Calculated properties

GaAlSb2 in R3m; r2SCAN with independent particles and HSE06's gap, where absorption reaches 1 per μm; photon energy at which the absorption coefficient reaches 1 μm⁻¹ 1.07 eV
Ca3Lu2Hf3O12 in Ia-3d; r²SCAN; V/N 14.4 A^3/atom
tetragonal Pd2AgHg in #139; isotropic Eliashberg theory in PBEsol; isotropic Eliashberg T_c 0.0 K
Li2InSbS4 in P2/c; r2SCAN, of the electrons alone, at long wavelengths; RI 3.346; optical anisotropy Δn 0.603
In2Te2S in Cc; r2SCAN+rVV10; highest hole effective mass in any crystal direction 3.56 m_e; vertical energy spacing from the valence band edge to the next band below 0.10 eV; smallest vertical gap to the next band up among states near the conduction band edge 0.13 eV; minimum splitting between the top two valence bands near the VBM 0.04 eV; absolute CBM offset between spin channels 0.00 eV; energy separation between the VBM and the opposite-spin valence band edge 0.00 eV
monoclinic Rb2MgGeS4 in #5; r2SCAN+rVV10; net magnetic moment μ 0.00 μB per atom
tetragonal Pd5CdAs in #123; r2SCAN+rVV10; V/N 16.1 A^3/atom
tetragonal Ag2MgGeSe4 in #121; r²SCAN; electron effective mass for density of states calculations 0.129 m_e; lightest principal electron mass 0.128 m_e; largest principal value of the conduction-band effective mass tensor 0.169 m_e; energy of the next band above the CBM at the same k-point, relative to the CBM 2.10 eV; hole DOS mass 1.80 m_e; hole effective mass in the lightest direction 0.852 m_e
monoclinic Li2TiCl6 in #12; r2SCAN+rVV10; minimum optical vibrational frequency 91 1/cm; maximum zone-center phonon frequency with LO-TO splitting 437 1/cm; total hyperbolic bandwidth 192 1/cm; frequency of the softest polar mode 119 1/cm
LaCuSi in P-6m2; phonons alone in r2SCAN, at 300 K; electronic mean free path ℓ at T = 300 K calculated with r²SCAN 6.3 nm
monoclinic stannous tungstate (SnWO4) in #9; DD-r2SCANH with spin-orbit coupling; theoretical band-gap energy 1.96 eV [expt.: SnWO4 (β (cubic), P213): band gap 2.7 eV (direct, approximate)]
tetragonal Na3BeF5 in #130; r²SCAN; formation enthalpy -3.18 eV atom⁻¹
orthorhombic Sr5Hg7Ti12O36 in #71; r²SCAN; net magnetic moment μ 0.00 μB per atom
3R β-copper thiocyanate; r2SCAN+rVV10; minimum optical vibrational frequency 120 1/cm; maximum zone-center phonon frequency with LO-TO splitting 2206 1/cm; total hyperbolic bandwidth 28 1/cm; frequency of the softest polar mode 120 1/cm
orthorhombic indium sulphide (In2S3) in #60; r2SCAN+rVV10; net magnetic moment μ 0.00 μB per atom
cubic potassium silicofluoride; r2SCAN+rVV10; calculated density 2.92 g/cm³; decomposition energy ΔE_d (compound minus competing phases) 5 meV per atom; cohesive energy (E_coh) 4.79 eV atom⁻¹ [expt.: density 2.719 g/cm³ (hieratite, from unit cell, X-ray)]